Simulation summary

[r²SCAN] Fe2SiV (space group Ama2, No. 40): crystal density = 6.72 g/cm3, energy relative to competing phases = 126 meV/atom, cohesive energy = 4.90 eV atom⁻¹, D(EF) = 0.79 per eV per atom